DFT results

r2SCAN run on monoclinic BiKCsO3 (C2/c, No. 15) finished: interband ε2 (3 eV) = 1.2, interband ε2 (5 eV) = 2.7
r2SCAN run on tetragonal PtRh3Ca2Ge4 (P-4m2, No. 115) finished: width of hyperbolic range = 0.00 eV, mean interband ε2 from 800 to 2500 nm = 45
r²SCAN+rVV10 run on monoclinic La6SbAs3P2 (C2/m, No. 12) finished: band centre from the Fermi level (filled shells, P 3p) = -1.68 eV
HSE06 run on Rb2Tl2ZnF6 (C2/m) finished: calculated least direct gap = 5.09 eV, calculated band gap with spin-orbit coupling = 4.55 eV, calculated least direct gap with spin-orbit coupling = 4.90 eV
r²SCAN+rVV10 run on La12Co5Ni (C2/m) finished: magnetisation = 0.028 T, spin polarisation at Fermi level = 12 %
r²SCAN+rVV10 shifted to the HSE06 gap run on monoclinic C13H16O2 (P21, No. 4) finished: refractive index at long wavelengths = 1.66, electronic permittivity = 2.75, refractive index at 589 nm = 1.68, birefringence at long wavelengths = 0.140, birefringence at 589 nm = 0.162, Abbe number = 41
r2SCAN run on monoclinic Pd4Ti2ZrAs4 (Pm, No. 6) finished: electrons per atom (filled shells, Zr 4d) = 3.0, band centre from the Fermi level (filled shells, Zr 4d) = -3.02 eV, electrons per atom (filled shells, Ti 3d) = 2.9, band centre from the Fermi level (filled shells, Ti 3d) = -2.17 eV, electrons per atom (filled shells, Pd 4d) = 9.2, band centre from the Fermi level (filled shells, Pd 4d) = -3.77 eV
r2SCAN run on monoclinic GaIn2La2 (C2/m, No. 12) finished: field gradient Vzz (Ga) = 1.99 ×10²¹ V/m², field gradient's asymmetry (Ga) = 0.40, quadrupole coupling size (Ga) = 8.21 MHz, highest NQR line (Ga) = 4.21 MHz